| Compound | Space group | Method | Remark | Formation energy [eV/atom] |
|---|---|---|---|---|
| SrCaCu2Ga2 | P-3m1 | MACE-MPA-0 (machine-learned potential) | - | -0.3 |
| Hg2Al | Cmmm, #65 | optB86b-vdW | doubtful: it includes the strain energy of another functional's geometry | 0.1 |
| BaPbTe2 | R-3m, #166 | r²SCAN | - | -1.3 |
| La3ScO | Pm-3m, #221 | r²SCAN | - | -1.2 |
| Si3C | R-3m, #166 | LDA | - | 0.3 |
| Mg2AgGaTe4 | I-42m, #121 | LDA | - | -0.5 |
| Zr2Pt2GaAs | I-42d | GGA-PBEsol | - | -1.0 |
| SrB2SiS6 | P1, #1 | WC | doubtful: it includes the strain energy of another functional's geometry | -0.9 |
| HfZrN | P3m1, #156 | r²SCAN | - | -1.4 |
| Zr2AlO | P63/mmc, #194 | GGA-PBEsol | - | -1.5 |
| ordered Mg0.4Hg0.4Zn0.2S | I-4m2, #119 | r²SCAN | - | -0.9 |
| CdHgVO4 | Cm, #8 | GGA-PBEsol | - | -1.4 |
| La2YScO6 | P-6m2 | GGA-PBEsol | - | -3.3 |
| Mg3Al2O6 | R3m, #160 | MACE-MPA-0+D3(BJ) (machine-learned potential) | - | -2.9 |
| BaMgS2O8 | R-3 | LDA | doubtful: it includes the strain energy of another functional's geometry | -2.5 |
| Ti3Mg2 | R-3m, #166 | vdW-DF-C09 | - | 0.3 |
| LiAuTe | P63mc, #186 | mBEEF | - | -0.7 |
| LaYTe2N6 | Amm2, #38 | GGA-PBEsol | - | 0.0 |
| FrK3Cl4 | Cmmm, #65 | r2SCAN+SOC | - | -2.2 |
| Na2LiSb | P63/mmc, #194 | GGA-PBEsol | - | -0.5 |
| ordered In0.25Al0.75As0.25Sb0.75 | Amm2, #38 | rev-vdW-DF2 | - | -0.2 |
| ScCuOS | P4/nmm, #129 | LAK | doubtful: it includes the strain energy of another functional's geometry | -2.1 |
| Ag2CuSiTe4 | I-42m, #121 | HSE | - | -0.1 |
| BaCu2AsP | I4mm, #107 | SOGGA | - | -0.6 |